[r²SCAN with HSE06 band edges] α-TeO2 (P41212), interstitial Al (remark: a lower state may be missing; a further charge may be stable): highest stable charge q = 3 e, lowest value of q among the stable charge states = 1 e
[DFT-r2SCAN] α-quartz SiO₂, nearest-neighbor P_Si–Ga_Si pair, in the q = 0 charge state (remark: such values missed their lab check): initial-state O 1s BE shift vs. pristine bulk (one atom, 2.9 Å from defect center) = -0.97 eV, initial-state O 1s BE shift vs. pristine bulk (one atom, 3.1 Å from defect center) = 0.21 eV, initial-state Si 2p BE shift vs. pristine bulk (one atom, 3.4 Å from defect center) = 0.56 eV, initial-state Si 2p BE shift vs. pristine bulk (one atom, 3.5 Å from defect center) = -0.55 eV, initial-state Si 2p BE shift vs. pristine bulk (one atom, 3.8 Å from defect center) = 0.61 eV, initial-state Si 2p BE shift vs. pristine bulk (one atom, 3.9 Å from defect center) = -0.57 eV
[DFT-PBEsol] Ca₂HfO₄ member of the Ruddlesden-Popper homologous series, (001) film, in-plane strain εxx = εyy = +2%, space group Pbca (remark: not checked against measurements): softest optical mode frequency at Γ (28 atoms per cell, LO-TO splitting not included) = 64 1/cm, Gamma-point frequency of the top optical branch (28-atom cell, nonanalytic term omitted) = 716 1/cm
[ωB97M-V//ωB97X-D3(BJ)] Br⁻ formation from gas-phase NiHBr⁻ by neutral loss of NiH (remark: not checked against measurements): E_diss at 0 K = 2.12 eV
[HSE06 ΔSCF] a-Y₂O₃/a-SiO₂ stack, Y atom (bonded to 6 O at 2.13 to 2.67 Å; 0.5 Å into the amorphous Y2O3 from the interface) in a stack (remark: atoms' shifts narrowly missed their lab check; one small model of the interface): EB − ⟨EB⟩ for Y 3d (average taken inside the amorphous Y₂O₃) = 0.96 eV
[HSE06 on r²SCAN+rVV10 geometries] tetragonal (P42/nmc) Hf0.5Zr0.5O2 with Y on 6.25% of the cation sites and compensating vacancies on 1.56% of the O sites, clamped to the polar phase's (111) plane at 0% biaxial strain, in its own lowest orientation, one quasi-random Hf15Zr15Y2O63 cell (remark: not checked against measurements): computed E_gap (counting any defect levels) = 5.83 eV
[HSE06 on r²SCAN geometries] a-InGaZnO₄ cooled at a rate of 270 × 10¹² K/s, In atom (neighbours O at 2.09, 2.12, 2.20, 2.20, 2.27 and 2.29 Å; nearest metal Ga at 3.05 Å; 3.47 Å from the defect) at an O vacancy holding one H (charge 0; as H on metal; the missing O was bonded to 1 In, 1 Ga and 2 Zn; nearest metals Ga at 1.9 Å, Zn at 2.4 Å, Zn at 2.5 Å, In at 2.9 Å and Ga at 3.4 Å) (remark: a learned potential made the glass; this form is never the stable one in HSE06): s-orbital spin population in the atom's PAW sphere = 0.003 electrons, p spin population ρp inside the atom's PAW sphere = 0.003 electrons, d-orbital spin population in the atom's PAW sphere = 0.001 electrons
[a collision-limit estimate on ωB97M-V//PBE0-D3(BJ)] the gas-phase reaction V(iPr)Cl3 → VCl3 + iPr (remark: not checked against measurements; unsure, as CCSD(T) disagrees): log10 of the upper limit to the high-pressure-limit rate constant (s⁻¹) at 200 °C = 3.0, log10 of the upper limit to the high-pressure-limit rate constant (s⁻¹) at 300 °C = 5.8, log10 of the upper limit to the high-pressure-limit rate constant (s⁻¹) at 400 °C = 7.8
[HSE06 ΔSCF on r²SCAN+rVV10 geometries] bare (111) slab of bixbyite-phase In₂O₃, Cl atom (in ClMoO2; bonded to Mo) of reacted MoO2Cl2 (split into ClMoO2 (on In and O) and Cl (on In)), 0.56 nm⁻² coverage (remark: its lab check passed, but had no case like this; other products may be lower): Cl 2p3/2 binding energy (referenced to the vacuum level of the adsorbate-free surface, calibrated to one measured line) = 205.31 eV
[HSE06 on r²SCAN+rVV10 geometries] polar o-phase (Pca21) ZrO₂ (101) film with 4 layers of metal ions and vacuum on both sides, polar axis along c, clean surfaces (remark: not checked against measurements): polymorph energy of the bulk from which the slab was cut, measured from the monoclinic (P21/c) bulk = 62.7 meV per cation, ΔE_vac (P+ surface minus P− surface) = -1.05 eV
[LAK] hcp Sr (P6₃/mmc), geometry optimized at the r²SCAN level: specific Sharvin conductance, (0001) plane = 0.293 ×10¹⁵ S/m², specific Sharvin conductance, (101̄0) plane = 0.215 ×10¹⁵ S/m², specific Sharvin conductance, (112̄0) plane = 0.220 ×10¹⁵ S/m², specific Sharvin conductance, (101̄1) plane = 0.252 ×10¹⁵ S/m²
[optB88-vdW//r²SCAN+rVV10] bare W(110) surface, inhibitor layer of trimethoxy(propyl)silane (bound by Si(nPr)(OMe)3 → SiC5H13O2* + CH2O* + ½ H2), 1.48 nm² surface unit cell (remark: r2SCAN+rVV10 missed its lab check on layers' densities and losses; its electronic state is in doubt): areal density at saturation (limit: no sites left, or further molecules bound more than 1.8 eV less strongly than the first) = 2.0 molecules per nm²
[DFT-r2SCAN] a-InGaZnO (In:Ga:Zn = 1:1:2), O atom (bonded to 1 In, 1 Ga and 2 Zn; 2.49 Å from the defect) at interstitial H (charge -1; as a hydroxyl; nearest metals Zn at 2.3 Å, Zn at 2.4 Å, In at 2.5 Å, Ga at 2.6 Å and Ga at 2.8 Å) (remark: such values missed their lab check; a learned potential made the glass; it may ionize in a larger cell; metals trap two of the electrons, and in HSE06 such forms are almost never as stable as charge +1): ¹⁷O quadrupole coupling C_Q (eQV_zz/h) = 2.65 MHz, quadrupole asymmetry parameter η = 0.56
[DFT-HSE06] diamond cubic Si (Fd3̄m), nearest-neighbor Fᵢ–V_Si pair, M_tot = 1 μ_B at q = 0, M_tot = 2 μ_B at q = -1 (remark: the spin is unsure): ΔQ (0/-1) = 4.18 amu^½ Å, largest atomic displacement between the 0 and -1 charge states = 0.34 Å
[r²SCAN+rVV10//rev-vdW-DF2] elementary step CH₂C(O)CHC(CH₂)O* + O* → CH₂C(O)CHC(CH)O* + OH* on Co(0001) (remark: the same calculation in rev-vdW-DF2 missed its lab check; its magnetic state may differ from rev-vdW-DF2's): barrier height from the separately adsorbed reactants = 1.63 eV
[transition-state theory on r²SCAN+rVV10] clean Si(001)-2×1, with one C atom in the nearest like top site that isn't bonded to the site, reaction AsH3(g) → AsH2* + H* (dissociative adsorption) at the two atoms of one dimer (bare Si and bare Si), 2.36 nm² cell (remark: this method missed its lab check on barriers): log₁₀ of the rate of crossing the barrier from the gas, per free site, in s⁻¹, at p = 1 Torr and T = 600 °C = 4.4, log₁₀ of the rate of crossing the barrier from the gas, per free site, in s⁻¹, at p = 1 Torr and T = 800 °C = 4.1, log₁₀ of the rate of crossing the barrier from the gas, per free site, in s⁻¹, at p = 1 Torr and T = 1000 °C = 4.0, base-10 logarithm of the rate constant (s⁻¹) at 400 °C, with the adsorbed state as the initial state = 8.7, base-10 logarithm of the rate constant (s⁻¹) at 600 °C, with the adsorbed state as the initial state = 9.7, base-10 logarithm of the rate constant (s⁻¹) at 800 °C, with the adsorbed state as the initial state = 10.2